First-principles data

Task: estimate the r2SCAN result for a freestanding (100) thin film (t = 1.1 nm) of copper dialuminide (I4/mcm, No. 140) (11-layer slab, Al-terminated on both sides, outermost Al–Al interlayer spacing 1.09 Å before relaxation, ordered O adlayer on the top surface at 3.5 atoms/nm², transport along [001] at 300 K) (remark: not checked against measurements; partly reconstructed from the ideal cut).
Answer: G_ball/W (ΔEF = -0.2 eV) 7.07 G₀/nm, G_ball/W (ΔEF = -0.1 eV) 7.05 G₀/nm, G_ball/W (ΔEF = +0.1 eV) 6.81 G₀/nm and G_ball/W (ΔEF = +0.2 eV) 7.06 G₀/nm